{"compound": "BaDyFe4O7", "space_group": "P1", "method": "r2SCAN+U", "effective density of states at the valence band edge at 300 K [cm⁻³]": 8.6e+19, "separation of the two highest valence bands in the VBM spin channel [eV]": 0.25, "absolute energy difference between the majority- and minority-spin VBMs [eV]": 0.22}
{"compound": "Li2Ni5O10", "space_group": "C2/m", "method": "r2SCAN+U", "effective density of states at the valence band edge at 300 K [cm⁻³]": 1.8e+20, "separation of the two highest valence bands in the VBM spin channel [eV]": 0.31, "absolute energy difference between the majority- and minority-spin VBMs [eV]": 0.93}
{"compound": "RbLiNpO3", "space_group": "Cmcm", "method": "r²SCAN", "effective density of states at the valence band edge at 300 K [cm⁻³]": 1e+21, "separation of the two highest valence bands in the VBM spin channel [eV]": 0.00, "absolute energy difference between the majority- and minority-spin VBMs [eV]": 2.38}
{"compound": "Ni2Fe3Sb(PO4)6", "space_group": "R3", "method": "r2SCAN+U", "effective density of states at the valence band edge at 300 K [cm⁻³]": 1.9e+20, "separation of the two highest valence bands in the VBM spin channel [eV]": 0.10, "absolute energy difference between the majority- and minority-spin VBMs [eV]": 0.03}
{"compound": "KNiRhBr6", "space_group": "P312", "method": "r2SCAN+U+rVV10", "effective density of states at the valence band edge at 300 K [cm⁻³]": 7.7e+20, "separation of the two highest valence bands in the VBM spin channel [eV]": 0.02, "absolute energy difference between the majority- and minority-spin VBMs [eV]": 0.01}
{"compound": "Cs3UBr2Cl6", "space_group": "C2/m", "method": "r2SCAN+U", "effective density of states at the valence band edge at 300 K [cm⁻³]": 2.3e+21, "separation of the two highest valence bands in the VBM spin channel [eV]": 0.00, "absolute energy difference between the majority- and minority-spin VBMs [eV]": 0.00}
{"compound": "MgMnCl4", "space_group": "R-3m", "method": "r2SCAN+U+rVV10", "effective density of states at the valence band edge at 300 K [cm⁻³]": 1.7e+20, "separation of the two highest valence bands in the VBM spin channel [eV]": 0.00, "absolute energy difference between the majority- and minority-spin VBMs [eV]": 1.03}
{"compound": "Ce4WO10", "space_group": "I4/m", "method": "r2SCAN+U", "effective density of states at the valence band edge at 300 K [cm⁻³]": 4.2e+20, "separation of the two highest valence bands in the VBM spin channel [eV]": 0.05, "absolute energy difference between the majority- and minority-spin VBMs [eV]": 1.14}
{"compound": "CaBi2InO6", "space_group": "R3", "method": "r²SCAN", "effective density of states at the valence band edge at 300 K [cm⁻³]": 1.1e+20, "separation of the two highest valence bands in the VBM spin channel [eV]": 0.87, "absolute energy difference between the majority- and minority-spin VBMs [eV]": 0.45}
{"compound": "Eu2GeB2O8", "space_group": "Pbcn", "method": "r²SCAN", "effective density of states at the valence band edge at 300 K [cm⁻³]": 8.3e+19, "separation of the two highest valence bands in the VBM spin channel [eV]": 0.00, "absolute energy difference between the majority- and minority-spin VBMs [eV]": 0.60}
{"compound": "MgTi4O8", "space_group": "P1", "method": "r2SCAN+U", "effective density of states at the valence band edge at 300 K [cm⁻³]": 3.7e+20, "separation of the two highest valence bands in the VBM spin channel [eV]": 0.08, "absolute energy difference between the majority- and minority-spin VBMs [eV]": 0.06}
{"compound": "CsNaVCl6", "space_group": "C2", "method": "r2SCAN+U+rVV10", "effective density of states at the valence band edge at 300 K [cm⁻³]": 1.6e+20, "separation of the two highest valence bands in the VBM spin channel [eV]": 0.41, "absolute energy difference between the majority- and minority-spin VBMs [eV]": 0.48}
{"compound": "(CH3NH3)2NaRuCl6", "space_group": "C2/m", "method": "r2SCAN+rVV10", "effective density of states at the valence band edge at 300 K [cm⁻³]": 2.1e+20, "separation of the two highest valence bands in the VBM spin channel [eV]": 0.00, "absolute energy difference between the majority- and minority-spin VBMs [eV]": 0.34}
{"compound": "TlPuCl5", "space_group": "C2/c", "method": "r2SCAN+rVV10", "effective density of states at the valence band edge at 300 K [cm⁻³]": 8.9e+19, "separation of the two highest valence bands in the VBM spin channel [eV]": 0.00, "absolute energy difference between the majority- and minority-spin VBMs [eV]": 0.37}
{"compound": "K4Np3PuS8", "space_group": "R-3m", "method": "r2SCAN+rVV10", "effective density of states at the valence band edge at 300 K [cm⁻³]": 4.5e+19, "separation of the two highest valence bands in the VBM spin channel [eV]": 0.09, "absolute energy difference between the majority- and minority-spin VBMs [eV]": 2.34}
{"compound": "Cs2HgFeBr6", "space_group": "I4/mmm", "method": "r2SCAN+U+rVV10", "effective density of states at the valence band edge at 300 K [cm⁻³]": 6.1e+19, "separation of the two highest valence bands in the VBM spin channel [eV]": 0.47, "absolute energy difference between the majority- and minority-spin VBMs [eV]": 0.03}